## YSc (P-6m2, hexagonal), lattice parameters set to DyY values
LDA results
mean distance to the nearest neighbour: 3.406 Å
mean distance from the Sc site to its 12 nearest neighbours: 3.442 Å

## K2Be2AsBi (P-6m2, hexagonal)
PET-OMAD-S (machine-learned potential) results
bulk modulus: 33 GPa

## Ag2HgBi (F-43m)
PBE+D3(BJ) results
lowest optical phonon at the zone centre (negative if imaginary): 57.31 cm⁻¹

## ZrSi4Ge5 (Imm2, orthorhombic)
PBE results
density of states within about 0.2 eV of the Fermi level: 0.249 states/eV per atom

## Fe2PbGeI2, sheet
PBEsol results
magnetic moment: 0.92 μB per atom

## Hg2Zn2S3Se (R3m, rhombohedral)
Stillinger-Weber (force field) results
lowest optical phonon at the zone centre (negative if imaginary): 40.21 cm⁻¹

## Sn5Ge3O8 (Cm, monoclinic), pressurized to 0.5 GPa
rev-vdW-DF2 results
electron effective mass: 0.38 electron masses

## ZnGe4S5 (I4/mmm, tetragonal), pressurized to 2 GPa
WC results
volume: 18.4 Å³ per atom